Computed values

monoclinic CoNi3O4 in P2/m by PBEsol -> calculated bandgap energy 0.00 eV